Task: estimate the HSEsol result for the neutral In vacancy (site 2 of 4) in Al1 In1 P1 Sb1 (space group P1, #1) (32-atom simulation cell) (remark: doubtful: the moment doesn't fit the electron count, so bands are partly filled on this k-mesh).
Answer: calculated widest gap near the Fermi level 0.442 eV, calculated gap between filled and empty levels 0.000 eV, net spin moment of the cell 1.993 μB and largest spin moment on one atom 0.246 μB

Q: What does SevenNet-l3i5 (machine-learned potential) give for Co1 Cu1 Ni4 (space group P4/mmm, #123)?
A: The volume is 10.8 Å³ per atom.

Q: What does HSE06 hybrid DFT give for the (112̄0) surface of Al2 As1 In2 P3 (space group P3m1, #156) (4.0 Å slab)?
A: The calculated smallest direct gap is 2.900 eV.

Q: What does HSE06 hybrid DFT give for the (101) surface of rutile MoO₂ (10.4 Å slab)?
A: The work function is 4.47 eV.
When MoO2 (P21/c) is measured, the work function is 5.9 eV (photoemission spectroscopy).

Task: estimate the r²SCAN+SOC result for Ag1 Au3 Mg2 Y2 (space group I4mm, #107).
Answer: density of states within about 0.4 eV of the Fermi level 0.476 states/eV per atom and energy of mixing from MgYAu2 and MgYAg2 in the P4/mmm structure -8.978 meV/atom

Q: What does DFT-LDA give for Ca1 La4 Te5 (space group I4/m, #87)?
A: The density of states within about 0.4 eV of the Fermi level is 0.517 states/eV per atom.

Q: What does r²SCAN+D3(BJ) give for the (010) surface of P2 Zn1 (space group Pna2₁, #33) (7.6 Å slab) (remark: doubtful)?
A: The work function is 5.21 eV.

Q: What does r2SCAN meta-GGA give for the (110) surface of As1 Ca1 Cu1 (space group I4₁md, #109) (5.8 Å slab)?
A: The surface energy is 0.84 J/m².

Q: What does r2SCAN meta-GGA give for Hf1 N1 Sc1 Zr2 (space group P2/m, #10)?
A: The lattice constant a is 4.422 Å, the lattice constant b is 4.614 Å and the lattice constant c is 4.615 Å.

Task: estimate the HSE06 hybrid DFT result for a neutral B-on-Se antisite defect in a sheet of B1 Se1 (36-atom cell, B-rich growth conditions) (remark: doubtful: it includes the strain energy of another functional's geometry).
Answer: formation energy 2.94 eV

Task: estimate the r2SCAN meta-GGA result for a Lu-on-Y substitution in Cu1 Pt2 Y1 (space group I4/mmm, #139) (on 1 of 8 sublattice sites).
Answer: density of states within about 0.4 eV of the Fermi level 0.319 states/eV per atom

Task: estimate the HSE06 hybrid DFT result for the (010) surface of Mg1 Pb2 Se4 Sn1 (space group C2/m, #12) (10.4 Å slab).
Answer: electron affinity 3.96 eV

Q: What does rev-vdW-DF2 give for a neutral Cd-on-Hg antisite defect (site 2 of 2) in Cd2 Hg3 Te5 (space group Cm, #8) (30-atom supercell, elemental reference states)?
A: The formation energy is -0.63 eV.

Q: What does PBEsol+U give for the (001) surface of Al1 F5 V1 (space group Immm, #71) (3.8 Å slab)?
A: The largest spin moment on one atom is 2.927 μB.

Task: estimate the GAM result for the (101) surface of Hf5NbRu4 (space group P4/mmm) (12.6 Å film) (remark: doubtful: it includes the strain energy of another functional's geometry).
Answer: surface energy 3.15 J/m²

Task: estimate the HSEsol result for AgCuHgSnTe4 (space group I-4).
Answer: calculated gap between filled and empty levels 0.193 eV

Task: estimate the r2SCAN meta-GGA result for the (110) surface of Al3 Cu1 Pd2 (space group P4/mmm, #123) (8.6 Å slab).
Answer: calculated band gap 0.00 eV

Task: estimate the r²SCAN-L result for Hf substituting for Sc in ScAu2AgGa2 (space group P-3m1) (1 in 6).
Answer: density of states within about 0.4 eV of the Fermi level 0.460 states/eV per atom

Q: What does r²SCAN+D4 give for a neutral As-on-Ga antisite defect (site 2 of 8) in As3 Ga8 P5 (space group R3m, #160) (48-atom supercell, elemental reference states) (remark: doubtful: it includes the strain energy of another functional's geometry)?
A: The formation energy is 2.67 eV.

Task: estimate the DFT (PBEsol) result for a (10-10) film of Ga1 Pt2 Y1 (with a thickness of about 11 Å, orientation given in the ordered crystal's own axes).
Answer: lattice constant a 4.331 Å, lattice constant b 8.991 Å, mean distance to the nearest neighbour 2.629 Å and height between the outermost atoms 9.678 Å

Task: estimate the r2SCAN meta-GGA result for a neutral Al-on-Pd antisite defect (site 3 of 4) in Al1 Pd9 Zr2 (space group P4/mmm, #123) (24-atom simulation cell) (remark: doubtful: the cell, or its vacuum, may be too small for this result).
Answer: mean outward shift of the defect site's first shell of neighbours -0.031 Å and largest shift of a host atom 0.062 Å

Task: estimate the GFN1-xTB (tight binding) result for a P-on-N substitution (site 4 of 5) in Al2 As2 B5 N5 (space group R3m, #160) (P doping level: 20%).
Answer: density of states within about 0.4 eV of the Fermi level 0.112 states/eV per atom

Q: What does PBEsol+DMFT give for the (100) surface of Fe1 Pd3 (space group I4/mmm, #139) (7.7 Å slab)?
A: The largest lasting moment of a d shell in the paramagnet is 3.070 μB and the largest instantaneous moment of a d shell is 3.155 μB.

Task: estimate the PET-OMat-S (machine-learned potential) result for Ru4PdSi5 (space group P4/mmm).
Answer: volume 13.0 Å³ per atom

Q: What does HISS give for the (110) surface of Ir3 Ru1 (space group P4/mmm, #123) (3.8 Å slab)?
A: The calculated band gap is 0.00 eV.

Task: estimate the r2SCAN meta-GGA result for the (110) surface of Ag1 C2 Na1 (space group P4/mmm, #123) (13.1 Å slab).
Answer: electron affinity 3.76 eV

Task: estimate the HSE06 hybrid DFT result for Al2 Fe9 In10 (space group C2, #5).
Answer: density of states within about 0.4 eV of the Fermi level 0.239 states/eV per atom, spin polarisation near the Fermi level -4.56 % and largest spin moment on one atom 2.958 μB

Q: What does DFT (PBEsol) give for a Ti-on-Co substitution in Co1 Sn2 (space group I4/mcm, #140) (on 1 of 8 sublattice sites)?
A: The substitution energy is -0.25 eV.

Q: What does r²SCAN+SOC give for a neutral Ga interstitial in Ba3CaGa3 (space group P63/mmc) (42-atom cell, from the pure elements) (remark: doubtful: it includes the strain energy of another functional's geometry)?
A: The formation energy is 0.40 eV.

Task: estimate the DFT-LDA result for the (100) surface of Mo1 V8 (space group I4/mmm, #139) (17.9 Å slab) (remark: doubtful: it includes the strain energy of another functional's geometry).
Answer: surface energy 2.89 J/m²

Q: What does vdW-DF3-opt2 give for the neutral Sn vacancy (9-fold site) in Ni5 Sn5 Ta4 (space group I4̄, #82) (28-atom supercell, elemental reference states) (remark: doubtful: it includes the strain energy of another functional's geometry)?
A: The formation energy is 4.65 eV.

Q: What does DFT (PBEsol) give for La4Y4Sc (space group I4/mmm)?
A: The volume is 31.8 Å³ per atom.